Simulation summary

C14S4F8 [P21/c] | r2SCAN+D4 | formation energy -0.4 eV/atom
simmonsite (Na2LiAlF6) | r2SCAN meta-GGA | formation energy -3.4 eV/atom
Ag6AlF12 [R-3] | r2SCAN meta-GGA | formation energy -1.8 eV/atom
gamma-Nb4N3 [I4/mmm] | r2SCAN meta-GGA | formation energy -1.1 eV/atom
Ba3(PSe4)(PO4) [P-1] | r2SCAN meta-GGA | formation energy -2.2 eV/atom
La4TaN5 [I4] | r2SCAN meta-GGA | formation energy -1.5 eV/atom
half-Heusler LiCaP | r2SCAN meta-GGA | formation energy -1.1 eV/atom
B2 RhZn | r2SCAN meta-GGA | formation energy -0.4 eV/atom
K12Au5Bi [Immm] | r2SCAN meta-GGA | formation energy -0.3 eV/atom
half-Heusler ZrPtSn | HSE06 hybrid DFT | formation energy -1.2 eV/atom
Li4SeO5 [C2/c] | HSE06 hybrid DFT | formation energy -1.6 eV/atom
SrGa2Se4 [Cccm] | r2SCAN meta-GGA | formation energy -1.2 eV/atom
LiMnO4·3H2O [P63mc] | r2SCAN+rVV10 | formation energy -1.3 eV/atom
MnCo2Ga4 [P4/mmm] | r2SCAN meta-GGA | formation energy -0.2 eV/atom
LaNbGe3 [P6_3/mmc] | r2SCAN meta-GGA | formation energy -0.7 eV/atom
Mn2CoAl [F-43m] | r2SCAN meta-GGA | formation energy -0.3 eV/atom
ScFe3B2 [P6/mmm] | r2SCAN meta-GGA | formation energy -0.3 eV/atom
Ca2HfO4 [Pbam] | r2SCAN meta-GGA | formation energy -3.5 eV/atom
Ca3GeN3 [R-3] | r2SCAN meta-GGA | formation energy -1.0 eV/atom
Co5Ge3 [C2/c] | r2SCAN meta-GGA | formation energy 0.0 eV/atom
rock salt baria | r2SCAN meta-GGA | formation energy -2.8 eV/atom [lab value: formation enthalpy -548.1 kJ/mol (cubic, 298 K)]
NaLiV2O6 [C2/c] | r2SCAN meta-GGA | formation energy -2.5 eV/atom
MgZn3V4O14 [P1], no spin | r2SCAN+U+rVV10 | formation energy -2.3 eV/atom
CuV2O6 (copper(II) metavanadate) [P-1] | HSE06 hybrid DFT | formation energy -2.0 eV/atom